According to GFN1-xTB (tight binding), Ga3AlAs4 (Pm) (-1% biaxial strain in the (001) plane) has an energy relative to the unstrained cell of 1.977 meV/atom and a mean in-plane stress, positive in tension of -1.380 GPa.

At the GFN1-xTB (tight binding) level, Ti2CN (R-3m) (+3% biaxial strain parallel to (0001), zero out-of-plane strain) shows an energy relative to the unstrained cell of 29.98 meV/atom and a mean in-plane stress, positive in tension of 15.25 GPa.

At the WC level, cubic SrF2 (Fm-3m) (+0.5% biaxial strain in the (110) plane) shows an energy relative to the unstrained cell of 0.327 meV/atom and a mean in-plane stress, positive in tension of 0.651 GPa.

At the PET-OMat-S (machine-learned potential) level, a sheet of MoSSe (+3% in-plane biaxial strain) shows an energy relative to the unstrained cell of 23.05 meV/atom and a mean in-plane stress, positive in tension of 3.869 N/m.